DFT results

KAg2SbS4 (space group I-42m) / r2SCAN+rVV10 / formation energy -0.5 eV/atom
calcite-type gallium borate / r2SCAN0 / formation energy -2.4 eV/atom
Cs<sub>3</sub>NaMg<sub>4</sub>Te<sub>4</sub>Cl<sub>4</sub> (space group P-43m) / r2SCAN+rVV10 / formation energy -1.6 eV/atom
TiO(NO3)2 (space group C2/c) / r2SCAN+U+rVV10 / formation energy -1.2 eV/atom
actinium phosphide (space group Fm-3m) / hybrid DFT (HSE06) / formation energy -1.7 eV/atom
Sc2ZrTlP2S2 (space group R-3m) / DFT (r2SCAN) / formation energy -1.6 eV/atom
ThAgAuInAl (space group P4/nmm) / DFT (r2SCAN) / formation energy -0.5 eV/atom
calcium yttrium germanide (CaYGe2) (space group Cmcm, No. 63) / DFT (r2SCAN) / formation energy -0.8 eV/atom